crystal; symmetry; case; functional; remark; result
beta-Si3N4; -; O-H pair (O_{i}–H_{i}), total spin moment of 1 μB in the 0 charge state and 0 μB in the -1 charge state, with a metastable structure in the 0 charge state; DFT-HSE06; one charge is never the lowest (negative U); "generalized coordinate change ΔQ, charge states 0/-1 2.79 amu^½ Å; max. atomic displacement, 0/-1 0.40 angstrom"
monoclinic HfO2; P21/c; Se on O's site, on the O site with 3 Hf neighbours at a mean 2.08 Å, net spin 1 μB at charge +3 and 0 μB at charge +2; HISS; "it has rearranged away from the named sites; one charge is never the lowest (negative U)"; "generalized coordinate change ΔQ, charge states +3/+2 4.16 amu^½ Å; max. atomic displacement, +3/+2 0.28 angstrom"
Si-I; -; F-vacancy pair (F_{i}–V_{Si}), total magnetic moment 0 μB for q = +1 and 1 μB for q = 0; DFT-r2SCAN; -; "generalized coordinate change ΔQ, charge states +1/0 4.20 amu^½ Å; max. atomic displacement, +1/0 0.41 angstrom"
alpha-quartz SiO2; P3221; interstitial H, net spin 1 μB at charge 0 and 0 μB at charge -1; DFT-HSE06; one charge is never the lowest (negative U); "generalized coordinate change ΔQ, charge states 0/-1 4.39 amu^½ Å; max. atomic displacement, 0/-1 0.61 angstrom"
wurtzite GaN; P63mc; Tc on Ga's site, net spin 1 μB at charge +1 and 0 μB at charge 0; DFT-r2SCAN; -; "generalized coordinate change ΔQ, charge states +1/0 1.04 amu^½ Å; max. atomic displacement, +1/0 0.07 angstrom"
4H-SiC; -; S at the Si position (S_{Si}), Si_k site, net magnetic moment 0 μB when the charge is +2 and 1 μB when it is +1; HISS; the same atoms are lower as another defect; "generalized coordinate change ΔQ, charge states +2/+1 2.17 amu^½ Å; max. atomic displacement, +2/+1 0.42 angstrom"